compound, symmetry, case, method, result
tungstenite (WS2), #194, +3.38% shear deformation between [11-20] and [0001], HSE06+D3, mean nearest-neighbour distance 2.390 Å; smallest first-neighbour distance of sulfur 2.390 Å; longest S bond length in the first coordination shell 2.392 Å
tetragonal HfPdAl2, #123, -, N12, volume 16.2 Å³ per atom